{"compound": "SnSi3", "space_group": "Cm", "system": "neutral Sn vacancy, 40-atom cell, Sn-rich", "method": "r2SCAN+rVV10", "E_f [eV]": 2.2}
{"compound": "Y3PdZn3Ge2", "space_group": "P31m", "system": "neutral Zn-on-Ge antisite, 54-atom cell, from the pure elements", "method": "r2SCAN+rVV10", "E_f [eV]": 1.5}
{"compound": "orthorhombic BMgRh3", "space_group": "Amm2, No. 38", "system": "neutral B interstitial, 30 atoms per supercell, pure elements as reference", "method": "WC", "remark": "doubtful: it includes the strain energy of another functional's geometry", "E_f [eV]": -0.1}
{"compound": "orthorhombic AlPd2Pt", "space_group": "Fmmm, No. 69", "system": "neutral Pt-on-Al antisite defect, 32 atoms per supercell, pure elements as reference", "method": "HSE06", "remark": "doubtful: it includes the strain energy of another functional's geometry", "E_f [eV]": 3.7}
{"compound": "tetragonal BiPd6Ti", "space_group": "P4/mmm, No. 123", "system": "neutral missing Bi atom, 32 atoms per supercell, pure elements as reference", "method": "HSE06", "remark": "doubtful: it includes the strain energy of another functional's geometry", "E_f [eV]": 1.7}
{"compound": "hexagonal AlCMoNb", "space_group": "P63mc, No. 186", "system": "neutral Al-on-Nb antisite defect, 32 atoms per supercell, pure elements as reference", "method": "PBEsol", "E_f [eV]": 1.5}
{"compound": "trigonal HfSe8Te2Ti4", "space_group": "P-3m1, No. 164", "system": "neutral H interstitial, 45 atoms per supercell, pure elements as reference", "method": "r2SCAN+D3(BJ)", "E_f [eV]": 0.4}
{"compound": "tetragonal AgCs2F5", "space_group": "P4/mmm, No. 123", "system": "neutral missing Ag atom, 32 atoms per supercell, pure elements as reference", "method": "SevenNet-l3i5 (machine-learned potential)", "remark": "doubtful: it relaxed to a cell whose proportions differ from the given one's by over 8%", "E_f [eV]": 4.3}
{"compound": "InSnI3", "space_group": "R-3", "system": "neutral Sn vacancy, 30-atom cell, from the pure elements", "method": "r²SCAN", "E_f [eV]": 0.5}
{"compound": "triclinic AlCu4Ga3Se8", "space_group": "P1, No. 1", "system": "neutral Al-on-Cu antisite defect (site 4 of 4), 32 atoms per supercell, pure elements as reference", "method": "LDA", "remark": "doubtful: it includes the strain energy of another functional's geometry", "E_f [eV]": 1.2}
{"compound": "BeZnTe2", "space_group": "Cm", "system": "neutral Te vacancy (site 3 of 4), 32-atom cell, from the pure elements", "method": "HSE06", "remark": "doubtful: it includes the strain energy of another functional's geometry", "E_f [eV]": 3.4}
{"compound": "monoclinic In2Na2S6Si", "space_group": "Cc, No. 9", "system": "neutral missing Na atom (5-fold site), 44 atoms per supercell, pure elements as reference", "method": "r²SCAN", "E_f [eV]": 4.0}
{"compound": "rhombohedral Co7Ge3Si3Zr4", "space_group": "R3m, No. 160", "system": "neutral Co-on-Zr antisite defect (13-fold site), 34 atoms per supercell, pure elements as reference", "method": "optPBE-vdW", "remark": "doubtful: it includes the strain energy of another functional's geometry", "E_f [eV]": 2.4}
{"compound": "BaB6", "space_group": "Pm-3m", "system": "neutral Ba vacancy, 56-atom cell, Ba-rich", "method": "r²SCAN", "E_f [eV]": 6.0}
{"compound": "hexagonal CSiV2", "space_group": "P63/mmc, No. 194", "system": "neutral Si-on-vanadium antisite defect, 32 atoms per supercell, pure elements as reference", "method": "LAK", "remark": "doubtful: it includes the strain energy of another functional's geometry", "E_f [eV]": 4.0}
{"compound": "In7N2PAs4", "space_group": "Imm2", "system": "neutral N vacancy (site 1 of 2), 28-atom cell, from the pure elements", "method": "HSE06", "remark": "doubtful: it includes the strain energy of another functional's geometry", "E_f [eV]": 0.0}
{"compound": "rhombohedral Mo3Nb2", "space_group": "R-3m, No. 166", "system": "neutral missing Nb atom, 35-atom host supercell, Nb-rich regime", "method": "SevenNet-0 (machine-learned potential)", "E_f [eV]": 2.8}
{"compound": "monoclinic As4La2ScZr", "space_group": "P2/m, No. 10", "system": "neutral missing La atom (site 2 of 2), 32 atoms per supercell, pure elements as reference", "method": "rev-vdW-DF2", "remark": "doubtful: it includes the strain energy of another functional's geometry", "E_f [eV]": 4.6}
{"compound": "orthorhombic Mn", "space_group": "Cmcm, No. 63", "system": "neutral B interstitial, 24 atoms per supercell, pure elements as reference", "method": "SevenNet-0 (machine-learned potential)", "E_f [eV]": -0.2}
{"compound": "monoclinic Ge5Si11", "space_group": "Cm, No. 8", "system": "neutral missing Ge atom (site 2 of 5), 32-atom host supercell, Ge-rich regime", "method": "SCAN", "remark": "doubtful: it includes the strain energy of another functional's geometry", "E_f [eV]": 3.7}
{"compound": "monoclinic Ba4Bi2S", "space_group": "C2/m, No. 12", "system": "neutral S interstitial, 28 atoms per supercell, pure elements as reference", "method": "AM05", "remark": "doubtful: it includes the strain energy of another functional's geometry", "E_f [eV]": -1.9}
{"compound": "Nb5WCN5", "space_group": "Cm", "system": "neutral N vacancy (site 5 of 5), 36-atom cell, from the pure elements", "method": "PET-OMat-S (machine-learned potential)", "E_f [eV]": 1.7}
{"compound": "Na3BrI2", "space_group": "Immm", "system": "neutral Na vacancy (site 2 of 2), 30-atom cell, from the pure elements", "method": "r2SCAN+D3(BJ)", "E_f [eV]": 4.2}
{"compound": "trigonal AsGa6P3Sb2", "space_group": "P3m1, No. 156", "system": "neutral missing Sb atom (site 2 of 2), 36 atoms per supercell, pure elements as reference", "method": "r²SCAN", "remark": "doubtful", "E_f [eV]": 2.2}
{"compound": "cubic MoNi3", "space_group": "Pm-3n, No. 223", "system": "neutral missing Mo atom, 32-atom host supercell, Ni-rich regime", "method": "PBEsol", "remark": "doubtful", "E_f [eV]": 2.7}
{"compound": "rhombohedral GaI6Tl2Y", "space_group": "R3, No. 146", "system": "neutral H interstitial, 30 atoms per supercell, pure elements as reference", "method": "r²SCAN", "E_f [eV]": 0.9}
{"compound": "rhombohedral AgAlSe2", "space_group": "R-3m, No. 166", "system": "neutral Se-on-Al antisite defect, 28 atoms per supercell, pure elements as reference", "method": "LDA", "remark": "doubtful: it includes the strain energy of another functional's geometry", "E_f [eV]": 3.1}
{"compound": "tetragonal Ge3LaRu", "space_group": "I4mm, No. 107", "system": "neutral missing Ge atom (6-fold site), 25 atoms per supercell, pure elements as reference", "method": "r²SCAN", "E_f [eV]": 2.4}
{"compound": "tetragonal Al2GaInN4", "space_group": "I-42m, No. 121", "system": "neutral In-on-Al antisite defect, 40 atoms per supercell, pure elements as reference", "method": "r²SCAN", "E_f [eV]": 3.2}
{"compound": "rhombohedral BiIn5", "space_group": "R32, No. 155", "system": "neutral O interstitial, 24-atom host supercell, In-rich regime", "method": "PBEsol", "remark": "doubtful: the cells may differ in a second way, such as a distortion that only some of them made, so their differences needn't come from the stated change", "E_f [eV]": -1.9}
{"compound": "tetragonal Al2Ga8Zn", "space_group": "P4/mmm, No. 123", "system": "neutral missing Al atom, 33 atoms per supercell, pure elements as reference", "method": "r2SCAN+SOC", "remark": "doubtful: it includes the strain energy of another functional's geometry", "E_f [eV]": -0.2}
{"compound": "tetragonal FeHf2PtSb2", "space_group": "I-42d, No. 122", "system": "neutral Pt-on-Sb antisite defect, 24 atoms per supercell, pure elements as reference", "method": "r²SCAN", "E_f [eV]": 1.4}